First-principles data

Ru₃Co₃Ge₂Si₄ (Amm2, orthorhombic), Co_{Si}⁰ center (next to 4 Co, 2 Ge, 4 Ru and 4 Si), supercell size: 36 atoms by r²SCAN (remark: doubtful: the result may have an error that comes from the set-up or the analysis) → mean radial shift ⟨Δr⟩ of the defect's first neighbours (negative if inward) 0.009 Å
ordered GeSe₀.₇₅Te₀.₂₅ (Pmn2₁, orthorhombic) by HSE → computed widest band gap in the vicinity of the Fermi level 1.080 eV, computed energy separation between the highest filled and lowest empty states 1.080 eV
Mg2Zn3Se5 (I-4m2), (100) surface, 6.1 Å film by HISS → ionization potential (IP) 6.55 eV
Nb₆WPt (I4/mmm, tetragonal) by r²SCAN+SOC → N(E) within ~0.2 eV of EF 0.723 states/eV per atom
SrO2 (Cmcm), (100) surface, 10.3 Å film by HSE12 → computed minimum direct band gap 4.435 eV
ordered Ge₁.₅Si₁.₅N₄ (P3, trigonal) by GGA-PBEsol → GH 109.3 GPa, polycrystalline Young's modulus (Hill) 277.7 GPa, elastic stiffness coefficient c11 348.1 GPa, elastic stiffness coefficient c12 130.6 GPa
Ag₂Sn, film with its surfaces parallel to the (100) planes, approximately 7 Å thick, with Bi on the outermost Sn sites by HISS → computed bandgap energy 0.00 eV
Y5Sc4In4 (I4/m) by MACE-MPA-0 (machine-learned potential) (remark: without LO-TO splitting) → highest-frequency Γ mode without LO–TO splitting 183 1/cm